Simulation summary

## decomposition of adsorbed Si₃H₈ to adsorbed SiH₃SiHSiH₃ and adsorbed H on silicon-terminated tetragonal MoSi₂(112) with 16.9 extra silicon atoms preadsorbed per square nanometer, simulation cell of 1.24 nm² in the surface plane
r2SCAN+rVV10//rev-vdW-DF2 results
remark: the same calculation in rev-vdW-DF2 missed its lab check on clean surfaces' barriers; the surface itself rearranges; the layer rearranges into a lower form than its reference; the layer has a lower arrangement that the search missed; counts from the reactant's rearranged layer
reaction barrier measured from the adsorbed reactant: 0.44 eV
ETS − E(separately adsorbed products): 2.04 eV